Simulation summary

crystal & symmetry & case & theory & remark & defect formation enthalpy ΔH$_f$ [eV] \\
\hline
Ta$_2$W$_3$S$_9$Se & R3m & neutral S vacancy (site 7 of 9), 45-atom cell, from the pure elements & rVV10 & - & 3.00 \\
GaAlSe$_3$ & - & neutral Ga vacancy in a sheet, 30-atom cell, from the pure elements & DFT-PBEsol & doubtful & 2.35 \\
V$_2$HfTa$_2$C$_5$ & R3m & neutral vanadium vacancy (site 1 of 2), 40-atom cell, from the pure elements & DFT-HSE06 & doubtful: it includes the strain energy of another functional's geometry & 5.01 \\
Be$_{12}$Au & I4/mmm & neutral interstitial H atom, 52-atom cell, Au-rich & DFT-r2SCAN & - & 1.24 \\
CaCu$_2$Ga$_3$ & P6/mmm & neutral Ca vacancy, 36-atom cell, from the pure elements & DFT-HSE06 & doubtful: it includes the strain energy of another functional's geometry & 2.98 \\
YCo$_2$Zn & R3m & neutral Zn interstitial, 32-atom cell, from the pure elements & SOGGA & doubtful: it includes the strain energy of another functional's geometry & 0.17 \\
ZrPt$_3$Se$_5$Te$_3$ & P3m1 & neutral Se vacancy (site 1 of 5), 36-atom cell, from the pure elements & BEEF-vdW & doubtful: it includes the strain energy of another functional's geometry & 1.45 \\
La$_2$Ir$_4$GeAs$_3$ & P-4m2 & neutral As interstitial, 30-atom cell, from the pure elements & OFR2 & doubtful: it includes the strain energy of another functional's geometry & 2.91 \\